| compound | space group | functional | volume [Å³/atom] |
|---|---|---|---|
| Sc4Y4As4Bi3Sb | R3m | r²SCAN | 26 |
| rhombohedral PtNi3 | R-3m, #166 | PET-OMat-S (machine-learned potential) | 12 |